DFT results

Formula, Case, Method, Remark, Isotropic hyperfine coupling constant of ¹⁷⁷Hf [MHz], ¹⁷⁷Hf dipolar HFC A_dip (A∥ = A_iso + 2A_dip) [MHz]
ferroelectric orthorhombic hafnium dioxide, "Al incorporated on the Hf sublattice complexed with an O vacancy, charge +2, spin 1/2, on the O site with 4 Hf at a mean 2.18 Å, about C1 symmetry, nucleus: Hf with 6 O at 2.00 to 2.20 Å, 3.24 Å from the atom with the most spin", r²SCAN on HSE06 geometries, the electron may be partly the host's own; the isotropic part lacks core polarization, -3.95, -0.19